{"formula": "WTa", "case": "(100) slab, film thickness ~8 Å", "xc": "PBEsol", "DOS near EF (about ±0.2 eV) [states/eV per atom]": 1.030}
{"formula": "CuSnO2", "sg": "P4mm, no. 99", "case": "nanosheet, N = 3 layers", "xc": "LDA", "remark": "doubtful: the k-mesh, or the interpolation on it, may be too coarse", "DOS near EF (about ±0.2 eV) [states/eV per atom]": 0.397}
{"formula": "Zr3HfN4", "sg": "Pmmm, no. 47", "case": "C_{N} center (site 3 of 3), substitution level 1/16", "xc": "r²SCAN", "remark": "doubtful: it includes the strain energy of another functional's geometry", "substitution energy E_sub [eV]": 1.43}
{"formula": "m-HfO2(010) surface", "case": "10.4 Å thick", "xc": "PBE", "ionisation energy [eV]": 3.67}
{"formula": "In3AsSb2(010) surface", "sg": "Imm2, no. 44", "case": "13.5 Å thick", "xc": "HSE06", "electron affinity [eV]": 4.04}
{"formula": "Ni2BaP2(100) surface", "sg": "I4/mmm, no. 139", "case": "7.9 Å thick", "xc": "vdW-DF-C09", "DOS near EF (about ±0.2 eV) [states/eV per atom]": 0.851}
{"formula": "Al4In4P4Sb3As", "sg": "Cm, no. 8", "xc": "PBEsol", "E_f [eV per atom]": -0.19}
{"formula": "CoV2O4", "sg": "Fd-3m", "case": "neutral O vacancy, 28-atom cell, from the pure elements", "xc": "PBEsol", "remark": "doubtful", "energy of formation [eV]": 4.62}